Simulation summary

Within r2SCAN meta-GGA, ZnNi2TiSr (Amm2, #38) (+2% biaxial strain parallel to (001)) is found to have a longest distance from Sr to its first shell of neighbours of 3.328 Å and a strain normal to the (001) plane of -1.941 %.
Within DFT (PBE), TaLaSr2As4 (C2/m, #12) (under uniaxial strain of +0.5% in the [010] direction) is found to have a longest distance from Sr to its first shell of neighbours of 3.237 Å and a mean transverse strain of -0.138 %.
Within DFT (PBE), Sr2TiHfO6 (Amm2) (+2% biaxial strain in the (001) plane) is found to have a longest distance from Sr to its first shell of neighbours of 3.071 Å and a strain normal to the (001) plane of -1.413 %.
Within DFT (PBEsol), BaSrTi2O6 (Cm) (-2% biaxial strain in the (001) plane) (remark: doubtful) is found to have a longest distance from Sr to its first shell of neighbours of 2.850 Å.